Within r²SCAN+rVV10, SiBMgON glass (32.5 at.% Si, 5.3 at.% B, 3.3 at.% Mg, 24.1 at.% O and 34.7 at.% N) (remark: a learned potential made the glass) is found to have a mean Born charge (B) of 2.02 e, a mean Born charge (Mg) of 2.09 e, a mean Born charge (N) of -2.20 e, a mean Born charge (O) of -1.89 e and a mean Born charge (Si) of 3.22 e. Within r²SCAN+rVV10, silicon lanthanum aluminum oxide glass (La/(Si+La+Al) = 0.35, Al/(Si+La+Al) = 0.13) (remark: a learned potential made the glass) is found to have a mean Born charge (Al) of 2.76 e, a mean Born charge (La) of 3.98 e, a mean Born charge (O) of -1.94 e and a mean Born charge (Si) of 3.21 e. Within r²SCAN+rVV10, boron lithium silicon oxide glass (Li/(B+Li+Si) = 0.25, Si/(B+Li+Si) = 0.15) (remark: a learned potential made the glass) is found to have a mean Born charge (B) of 2.21 e, a mean Born charge (Li) of 1.07 e, a mean Born charge (O) of -1.57 e and a mean Born charge (Si) of 3.21 e. silicon potassium phosphorus oxide glass (K/(Si+K+P) = 0.3, P/(Si+K+P) = 0.15) was studied in r²SCAN+rVV10 (remark: a learned potential made the glass), where its mean Born charge (K) equals 1.18 e, its mean Born charge (O) equals -1.56 e, its mean Born charge (P) equals 3.23 e and its mean Born charge (Si) equals 3.10 e. Within r²SCAN+rVV10, SiMgZrYON glass (22.9 at.% Si, 10.9 at.% Mg, 3.1 at.% Zr, 1.9 at.% Y, 52 at.% O and 9.2 at.% N) (remark: a learned potential made the glass) is found to have a mean Born charge (Mg) of 2.10 e, a mean Born charge (N) of -2.21 e, a mean Born charge (O) of -1.86 e, a mean Born charge (Si) of 3.16 e, a mean Born charge (Y) of 3.62 e and a mean Born charge (Zr) of 4.42 e. Within r²SCAN+rVV10, tantalum germanium silicon niobium oxide glass (Ge/(Ta+Ge+Si+Nb) = 0.3, Si/(Ta+Ge+Si+Nb) = 0.24, Nb/(Ta+Ge+Si+Nb) = 0.15) (remark: a learned potential made the glass; the cells have voids) is found to have a mean Born charge (Ge) of 3.63 e, a mean Born charge (Nb) of 5.45 e, a mean Born charge (O) of -2.05 e, a mean Born charge (Si) of 3.76 e and a mean Born charge (Ta) of 5.67 e. Within r²SCAN+rVV10, hafnium aluminum titanium oxide glass (Al/(Hf+Al+Ti) = 0.35, Ti/(Hf+Al+Ti) = 0.13) (remark: a learned potential made the glass) is found to have a mean Born charge (Al) of 3.04 e, a mean Born charge (Hf) of 4.93 e, a mean Born charge (O) of -2.32 e and a mean Born charge (Ti) of 4.63 e. Se-As-Ga-Ge glass (28 at.% As, 12 at.% Ga and 11 at.% Ge, balance Se) was studied in r²SCAN+rVV10 (remark: a learned potential made the glass), where its mean Born charge (As) equals 0.73 e, its mean Born charge (Ga) equals 2.60 e, its mean Born charge (Ge) equals 2.42 e and its mean Born charge (Se) equals -1.61 e.